Calculated properties

[HSE06 on r2SCAN geometries] amorphous In-Ga oxide (In:Ga = 1:2), Ga atom (bonded to 5 O at 1.86 to 2.06 Å) (the higher in coupling of 2 such), defect-free, quenched sample 8 (remark: such values missed their lab check; a learned potential made the glass): nuclear quadrupole coupling constant C_Q of ⁷¹Ga = -10.6 MHz
[HSE06 on r2SCAN geometries] a-In–Ga–Zn–O with cation ratio In:Ga:Zn = 2:3:1, Ga atom (bonded to 4 O; 3.59 Å from the defect) at an O vacancy holding one H (charge -1; as H on metal; the missing O was bonded to 2 In and 2 Ga; nearest metals In at 1.6 Å, In at 2.1 Å, Ga at 2.2 Å, Ga at 2.3 Å and Zn at 3.4 Å) (remark: such values missed their lab check; a learned potential made the glass; metals trap two of the electrons, and in HSE06 such forms are almost never as stable as charge +1): nuclear quadrupole coupling constant C_Q of ⁷¹Ga = 13.9 MHz
[DFT (r2SCAN)] amorphous ternary oxide containing indium and gallium in a mole ratio of 1 to 5, Ga atom (with a share of the trapped electrons; neighbours O at 1.96, 1.97, 2.00 and 2.05 Å; nearest metal Ga at 2.50 Å; 1.79 Å from the defect) at an O vacancy (charge 0; the missing O was bonded to 3 Ga; nearest metals Ga at 1.4 Å, Ga at 1.8 Å, Ga at 2.2 Å, Ga at 3.4 Å and Ga at 3.4 Å) (remark: such values missed their lab check; a learned potential made the glass; the sign means little, as η is near 1): nuclear quadrupole coupling constant C_Q of ⁷¹Ga = 11.4 MHz, asymmetry parameter η of the electric field gradient tensor = 0.81
[DFT (r2SCAN)] a-In–Ga–Zn–O with cation ratio In:Ga:Zn = 1:4:1, Ga atom (bonded to 4 O at 1.81 to 1.88 Å) (the higher in coupling of 2 such), pristine structure from quench run 4 (remark: such values missed their lab check; a learned potential made the glass): nuclear quadrupole coupling constant C_Q of ⁷¹Ga = 23.3 MHz, asymmetry parameter η of the electric field gradient tensor = 0.29
[HSE06 on r2SCAN geometries] amorphous ternary oxide containing gallium and zinc in a mole ratio of 1 to 1, Ga atom (bonded to 4 O; 3.97 Å from the defect) at interstitial H (charge -1; as H on metal; nearest metals Zn at 1.6 Å, Zn at 1.8 Å, Ga at 2.8 Å, Zn at 2.9 Å and Zn at 2.9 Å) (remark: such values missed their lab check; a learned potential made the glass; usually not the lowest form at this charge; the sign means little, as η is near 1): nuclear quadrupole coupling constant C_Q of ⁷¹Ga = -22.3 MHz
[HSE06 on r2SCAN geometries] amorphous Ga2O3, Ga atom (bonded to 6 O; 3.96 Å from the defect) at an O vacancy with one H 3.0 Å away (charge -1; as H on metal; the missing O was bonded to 3 Ga; the metals nearest to the vacant site are Ga at 1.0 Å, Ga at 1.8 Å, Ga at 2.5 Å, Ga at 3.0 Å and Ga at 3.2 Å) (remark: such values missed their lab check; a learned potential made the glass; metals trap two of the electrons; includes a lasting rearrangement of the glass): nuclear quadrupole coupling constant C_Q of ⁷¹Ga = 16.0 MHz
[DFT (r2SCAN)] amorphous ternary oxide containing gallium and zinc in a mole ratio of 2 to 1, Ga atom (bonded to 4 O at 1.83 to 1.87 Å) (the higher in coupling of 2 such), pristine structure from quench run 3 (remark: such values missed their lab check; a learned potential made the glass): nuclear quadrupole coupling constant C_Q of ⁷¹Ga = -10.3 MHz, asymmetry parameter η of the electric field gradient tensor = 0.52
[DFT (r2SCAN)] amorphous ternary oxide containing gallium and zinc in a mole ratio of 5 to 1, Ga atom (bonded to 4 O at 1.82 to 1.92 Å), pristine structure from quench run 4 (remark: such values missed their lab check; a learned potential made the glass): nuclear quadrupole coupling constant C_Q of ⁷¹Ga = 17.8 MHz, asymmetry parameter η of the electric field gradient tensor = 0.72